Computed values

At the DFT-PBEsol level, F/Pd(111) (single adatom) shows a d_min(adatom–Pd) at the lowest-energy adsorption site of 2.22 Å, a Δz from the clean surface's topmost atom, at the most stable binding site of 1.49 Å, a Bader charge in the most favourable adsorption site of -0.59 e and a size of the adatom's Hirshfeld spin moment at its lowest-energy binding site of 0.00 μB.

At the r²SCAN+rVV10 level, a single Cu atom adsorbed on a pseudomorphic Pd bilayer on W(110) (remark: the added element's arrangement is assumed) shows a shortest interatomic distance to Pd at the top of the lowest hopping barrier of 2.38 Å, a vertical distance above the clean surface's outermost atom at the saddle of the minimum-barrier hop of 1.77 Å, a Bader charge at the transition state for the most favourable hop of 0.25 e and an absolute Hirshfeld spin moment of the adatom at the saddle point of the easiest hop of 0.00 μB.

At the r²SCAN+rVV10 level, a single Mo adatom on one layer of pseudomorphic Pd on Cu(111) (remark: a lower site may have been missed; functionals disagree on its spin; the added element's arrangement is assumed) shows a shortest interatomic distance to Pd at the top of the lowest hopping barrier of 2.43 Å, a vertical distance above the clean surface's outermost atom at the saddle of the minimum-barrier hop of 2.11 Å, a Bader charge at the transition state for the most favourable hop of 0.78 e and an absolute Hirshfeld spin moment of the adatom at the saddle point of the easiest hop of 2.51 μB.